YRu2CP (Cmcm); r2SCAN; shear modulus G 86.7 GPa; E-modulus 228 GPa; ν 0.31; mass per unit volume 7.62 g/cc; incompressibility K 202 GPa; universal anisotropy index (5G_V/GR + KV/KR − 6) 0.24
U2Ti3Si4 (P21/c); r2SCAN; Si 3p electron count per atom (filled states) 2.8; silicon 3p band centre (filled states only, Fermi level at zero) -2.80 eV
Yb5Ir3 (P4/ncc); r2SCAN; N(EF) 2.55 per eV per atom
cubic BaTiO3 (Pm-3m); r²SCAN shifted to the HSE06 gap; static refractive index n(0) 2.31; high-frequency relative permittivity 5.33; index of refraction n for 589 nm light 2.42; Abbe coefficient 15; direct absorption onset at α = 1 μm⁻¹ 3.31 eV; computed absorption onset energy minus bandgap 0.09 eV [lab value: refractive index 2.4 (cubic, single crystal, approximate, above Curie point, interferometry); BaTiO3 (P4mm): electronic permittivity 5.76 (square of refractive index)]